First-principles data

## 2H-SiC (P63mc), (11-20) surface, 6.2 Å film, hydrogen-capped
HSE06@PBE results
CBM depth below vacuum: 1.5 eV

## dicesium tin hexaiodide (Cs2SnI6) (Fm-3m, no. 225), (111) slab, 13.3 Å film
HSE03 results
CBM depth below vacuum: 5.3 eV

## Al5InP6 (Cm, no. 8), (010) slab, 5.9 Å film
GGA-PBEsol results
CBM depth below vacuum: 5.2 eV

## GeBiSbTe4 (P21/m, no. 11), ultrathin sheet, 1 layer
HSE06@PBE results
CBM depth below vacuum: 3.9 eV

## zinc silicon nitride (ZnSiN2) (R-3m, no. 166), (11-20) slab, 8.5 Å film
HSE06@PBE results
CBM depth below vacuum: 3.6 eV

## ZnSnBr6, ultrathin sheet
GGA-PBE results
CBM depth below vacuum: 5.2 eV

## AlB2N3 (Cm), (010) surface, 4.0 Å film
GGA-PBE results
CBM depth below vacuum: 4.2 eV

## zirconium(IV) oxide (ZrO2) (P42/nmc, no. 137), (100) slab, 10.9 Å film
r²SCAN results
CBM depth below vacuum: 2.1 eV
measured: ZrO2 (phase not stated): electron affinity = 2.4 eV

## zinc-blende indium monoarsenide, (110) slab, 6.6 Å film
LDA results
CBM depth below vacuum: 4.5 eV
measured: electron affinity = 4.9 eV (single crystal, (110) face, photoelectric threshold minus gap)

## antifluorite sodium monosulfide (Fm-3m, no. 225), (110) slab, 11.6 Å film
GGA-PBE results
CBM depth below vacuum: 2.4 eV

## ilmenite magnesium metastannate, (11-20) slab, 10.6 Å film
LDA results
CBM depth below vacuum: 5.8 eV

## corundum-type dirhodium trioxide, (0001) slab, 9.3 Å film
GGA-PBEsol results
CBM depth below vacuum: 4.6 eV